Computed values

| crystal | space group | experimental value | functional | result |
|---|---|---|---|---|
| bcc W | - | resistivity = 5.49 μΩ cm (conductivity) | DFT-PBEsol | electron-phonon resistivity at 300 K 5.1 uOhm cm |
| CsSbTeO₆ | P312 | - | r2SCAN+rVV10 | volume per atom 17.9 Å³/atom |